Calculated properties

Q: What does vdW-DF-C09 give for AlGaHfMoO$_{8}$ in Cm (biaxially strained by -1.2% in the (010) plane)?
A: The theoretical smallest direct gap is 1.834 eV.

Task: estimate the LDA result for Pb$_{2}$ZrTiO$_{6}$ (PZT 50/50) in P4/mmm (remark: doubtful).
Answer: electron effective mass 0.74 electron masses